DFT results

Crystal; Case; Functional; Remark; Result
mixed NH2/OH/NH-terminated a-Si2N2O (1.7, 3.4 and 3.4 per nm² respectively); recoil ejection of NH from the surface, 10.66 eV of recoil energy imparted along the outward normal to the entire NH moiety, attached via 2 N–Si bonds with its N lying 1.94 Å beneath the topmost atom, 1.18 nm² simulation cell, 0 K, single run; r2SCAN molecular dynamics; a learned potential made the glass; "PE gain (t = 4.76 fs) 2.21 eV; PE gain (t = 10.3 fs) 5.55 eV; PE gain (t = 18.48 fs) 6.85 eV; PE gain (t = 30.84 fs) 8.62 eV; PE gain (t = 44.21 fs) 8.04 eV; PE gain (t = 58.4 fs) 7.72 eV"
the gas-phase addition VOCl3 + CH3OH → V(CH3O)(OH)Cl3; -; PW6B95-D3(BJ)//ωB97X-D3(BJ); not checked against measurements; enthalpy of reaction at 298 K 34.1 kJ/mol